Simulation summary

| Compound | Symmetry | System | Functional | Remark | Density of electronic states g(E) within roughly 0.4 eV on either side of the Fermi level [states/eV per atom] |
|---|---|---|---|---|---|
| CoY₂LaSr | P2/m, #10 | - | DFT-PBEsol | - | 1.207 |
| InSc₂Mg | P4/mmm, #123 | Hg_{In} center, 1 in every 8 substituted | r2SCAN+SOC | doubtful: the average over energy may be far from the value at the Fermi level itself, and can even change the other way | 0.788 |